[hybrid DFT (HSE06)] Ga2Cs4Se5 in P-1: computed VBM–CBM gap = 3.25 eV
[DFT (r2SCAN)] YbP5 in P21/m: computed VBM–CBM gap = 0.00 eV
[hybrid DFT (HSE06)] TiGaI4 in C2/m: computed VBM–CBM gap = 0.79 eV
[hybrid DFT (HSE06)] IrVGe in P-6m2: computed VBM–CBM gap = 0.00 eV
[hybrid DFT (HSE06)] Ca2Ti3O8 in P63mc: computed VBM–CBM gap = 4.17 eV
[hybrid DFT (HSE06)] C12H18N6O in C2/c: computed VBM–CBM gap = 3.94 eV
[hybrid DFT (HSE06)] FeP4O12 in C2/c: computed VBM–CBM gap = 0.34 eV
[r²SCAN+rVV10] Eu2Cs3I2Br5 in I4/mmm: computed VBM–CBM gap = 1.18 eV